{"formula": "W on Si's site near the interface of SiO2 on Si3N4", "case": "1.2 Å into the amorphous SiO2 from interface 2, at a site bonded to 1 N + 3 O", "xc": "HSE06", "remark": "one site in one model", "total spin magnetic moment (q = +1) [μB]": 1, "minimum bond length at the W atom (W–O bond), charge state +1 [Å]": 1.833, "net atomic charge on the W atom from IAO population analysis, charge state +1 [e]": 1.80, "largest Hirshfeld-projected spin on any one atom, an W atom, charge state +1 [μB]": 0.79}
{"formula": "bare NiAl(110) following fluorine adsorption, 17.3 × 10¹⁴ cm⁻² F added", "case": "0.92 nm² cell", "xc": "r2SCAN+rVV10", "remark": "a rebuilt layer, which a real surface needn't reach", "pre-modification mean Bader charge of surface Al that becomes bonded to 3 added F [e]": 1.51, "mean net atomic charge (Bader) after modification, surface Al with 3 added F neighbours [e]": 2.22, "starting mean length of the surviving Al–Ni back bonds at surface Al to which 3 added F will be bonded [Å]": 2.504, "post-modification average Al–Ni back-bond distance (unbroken bonds) at surface Al sites with 3 added F [Å]": 2.444}
{"formula": "θ-Al2O3", "case": "nitrogen-for-oxygen substitution next to a vacant aluminum site (N_O–Va_Al), charge -2, spin 1, on the Al site with 4 O at a mean 1.77 Å and the O site with 3 Al at a mean 1.83 Å, about Cs symmetry, nucleus: Al with 5 O at 1.84 to 2.09 Å and 1 N at 1.93 Å, 1.93 Å from the atom with the most spin, mean of 2 alike", "xc": "PBEsol on HSE06 geometries", "²⁷Al quadrupolar coupling constant [MHz]": -4.61, "site spin magnetisation (Voronoi-cell integration) [electrons]": 0.009}
{"formula": "TS2 (Hf(OH)F2-OHf(OH)3 + H3PO4, Hf–O cleavage, HfO2 cluster model, aq.)", "case": "3 further explicit waters, etchant at 1 mol/L, a path on which the metal first binds the new group; at this point: H transfer", "xc": "ωB97M-V/SMD//B3LYP-D4", "Hf(central)–O(leaving) Wiberg index": 0.32, "IAO charge on the central Hf atom [e]": 1.90, "IAO charge q(O) of the leaving atom [e]": -0.73}
{"formula": "aqueous cleavage of the Si-O bond of Si((CH2)3NH2)(OH)2-OSiH3 (a cluster model of a low-k film or a silane's monolayer) by acid hydrolysis with H3O⁺", "case": "3 further explicit waters, etchant at 1 mol/L, associative path", "xc": "ωB97M-V/C-PCM//B3LYP-D4", "remark": "this method missed its lab check", "reactant-complex free energy at 25 °C, referenced to the free reactants [kJ/mol]": -42.2, "G_rel of the 1st intermediate (adduct, T = 25 °C, referenced to separated reactants) [kJ/mol]": 14.0, "G_rel of intermediate 2 (adduct, 25 °C, reference: reactants at infinite separation) [kJ/mol]": 59.6, "ΔG_PC relative to isolated reactants (T = 25 °C) [kJ/mol]": -21.1}
{"formula": "otherwise H-covered diamond(111)", "case": "reaction F* + H* → HF(g) (recombinative desorption) at two neighbouring top atoms (C-F and C-H), 0.88 nm² cell", "xc": "r2SCAN+rVV10", "remark": "a structure isn't fully relaxed", "ZPVE correction to the reaction energy to the separated products [eV]": -0.19}
{"formula": "gaseous Mg(OH)(acac)", "case": "name: (acetylacetonato)(hydroxo)magnesium", "xc": "ωB97M-V without VV10//ωB97X-D3(BJ)", "remark": "not checked against measurements", "mean static electronic polarisability [Å^3]": 14.0}
{"formula": "non-crystalline In-Zn oxide of metal composition In:Zn = 2:1", "case": "In atom (bonded to 5 O; 3.53 Å from the defect) at an O vacancy holding one H (charge -1; as H on metal; the missing O was bonded to 3 In and 1 Zn; nearest metals In at 1.8 Å, In at 2.3 Å, Zn at 2.7 Å, In at 3.7 Å and In at 3.8 Å)", "xc": "HSE06 on r2SCAN geometries", "remark": "such values missed their lab check, which had only other elements; a learned potential made the glass; it may ionize in a larger cell; metals trap two of the electrons, and in HSE06 such forms are almost never as stable as charge +1; the sign means little, as η is near 1", "¹¹⁵In quadrupolar coupling constant C_Q [MHz]": -262}